Formula	Space group	Case	Method	Result
YNaK2Cl6	R-3	(0001) plane strained biaxially by +3%, remaining dimensions unchanged	GGA-PBEsol	median photon energy hν for optical transitions 9.127 eV; strain energy 4.846 meV per atom; mean in-plane normal stress in the tension-positive convention 1.268 GPa
2H-tungsten diselenide	-	-	HSE	median photon energy hν for optical transitions 4.922 eV
Pb3MgS2SeTe	I4mm	[110] axis strained uniaxially by +0.8%	MS1	median photon energy hν for optical transitions 2.987 eV
InB3N2P2	Pmm2	(010) in-plane biaxial strain of +3%	r²SCAN+rVV10	median photon energy hν for optical transitions 2.277 eV; strain energy 42.38 meV per atom; mean in-plane normal stress in the tension-positive convention 15.18 GPa
Ag4SiCO6	Pm	-	r²SCAN	median photon energy hν for optical transitions 6.562 eV
BeZrIrAl	F-43m	-	HSE	median photon energy hν for optical transitions 3.344 eV
chalcopyrite AGSe	I-42d	under +2.25% shear between [001] and [110]	GGA-PBEsol	median photon energy hν for optical transitions 3.755 eV; strain energy 0.898 meV per atom; τ 0.517 GPa
GaZn2AgO4	Fmm2	-	r²SCAN	median photon energy hν for optical transitions 6.773 eV